First-principles data

crystal  system  theory  result
Si/Ti-terminated C54-TiSi2(131) with one Ti atom at 0.6 Å depth replaced by In  indexed with a < b < c, In off-site after relaxation  rev-vdW-DF2  height of In above the clean surface's top atoms -0.03 Å; displacement of In from the lattice site 1.19 Å; distance from In to the nearest Si 2.72 Å; distance from In to the nearest Ti 3.27 Å; Bader charge of In 0.33 e; largest displacement of a host atom 1.19 Å
Ti5Si3(0001) slab with one In atom substituted at the Ti site 3.8 Å below its Si/Ti-terminated surface  -  rev-vdW-DF2  height of In above the clean surface's top atoms -3.74 Å; displacement of In from the lattice site 0.11 Å; distance from In to the nearest Ti 2.67 Å; distance from In to the nearest Si 2.70 Å; Bader charge of In -0.03 e; largest displacement of a host atom 0.15 Å